Simulation summary

Q: What does RPBE on r2SCAN geometries give for Liᵢ diffusion in columbium (Nb) in No. 229 (remark: the same calculation in r2SCAN missed its lab check)?
A: The height of the highest saddle point above the substitutional configuration of the diffusing atom is 2.14 eV.